formula & symmetry & case & functional & range of the isomer shifts of ⁹⁹Ru's sites [mm/s] & quadrupole coupling of ⁹⁹Ru [mm/s] \\
\hline
Li2CaGd3Ru2O12 & P1 & element: Ru & r2SCAN meta-GGA & 0.12 & 0.57 \\